DFT results

1. bare tungsten(110), reaction HfCl4 → HfCl3* + Cl* at a full inhibitor layer of thiophene (bound by thiophene → C4H4S*; 2.7 per nm²), less one molecule per cell,, supercell area of 1.48 nm²: r2SCAN+rVV10 (remark: an unconfirmed saddle) atoms-in-molecules (AIM) charge of the reacting W atom at the transition state -0.07 e, atoms-in-molecules (AIM) charge of the reacting Hf atom at the transition state 1.83 e, atoms-in-molecules (AIM) charge of the reacting Cl atom at the transition state -0.60 e